Computed values

r2SCAN+U predicts that CdUF$_6$ (space group Fm$\bar{3}$m, #225) has a nearest neighbours (U–F) of 2.19 Å and a nearest neighbours (Cd–F) of 2.22 Å.
r2SCAN+rVV10 predicts that Ca$_4$Ag$_3$Bi$_8$ (space group P$\bar{4}$m2, #115) has a nearest neighbours (Ag–Bi) of 2.83 Å, a nearest neighbours (Ca–Ag) of 3.18 Å, a nearest neighbours (Bi–Bi) of 3.27 Å and a nearest neighbours (Ca–Bi) of 3.31 Å.
r2SCAN+U gives BaCoF$_4$ (space group I4/mcm, #140) a nearest neighbours (Co–F) of 1.95 Å and a nearest neighbours (Ba–F) of 2.66 Å.
DFT (r2SCAN) predicts that Ti2VRh5 (space group Pbam) has a nearest neighbours (V–Rh) of 2.49 Å and a nearest neighbours (Ti–Rh) of 2.58 Å.